Computed values

interstitial H near the interfaces of the HfO2/SiO2 stack on Si(110), 1.8 Å into the amorphous SiO2 from interface 1, the upper (110) face of Si against SiO2, bonded to 1 O at charge +1, bonded to 1 Hf + 1 Si at charge -1 / HSE06 (remark: one site in one model; a metastable level; the H stays a proton, with its electrons on the stack's own atoms; its depth differs with its charge; this method missed its lab check) / transition level above valence band of Si (0/-1): 0.09 eV / transition level below conduction band of Si (0/-1): 1.03 eV / transition level above valence band of amorphous SiO2 (0/-1): 3.69 eV / transition level below conduction band of amorphous SiO2 (0/-1): 3.78 eV / transition level above valence band of amorphous HfO2 (0/-1): 2.95 eV / transition level below conduction band of amorphous HfO2 (0/-1): 2.61 eV
interstitial H near the interface of Si2N2O on Si(001), 1.0 Å into the Si from interface 1, bonded to 1 Si at charge +1, bonded to 1 Si at charge -1 / r²SCAN (remark: one site in one model; a metastable level in HSE06; its depth differs with its charge; the same calculation in HSE06 missed its lab check) / transition level above valence band of Si (0/-1): 0.61 eV
interstitial H near the interface of Si3N4 on Si(111), 5.8 Å into the Si from interface 1, bonded to 2 Si at charge +1, bonded to 1 Si at charge -1 / HISS (remark: one site in one model; the same calculation in HSE06 missed its lab check) / transition level above valence band of Si (+1/-1): 1.12 eV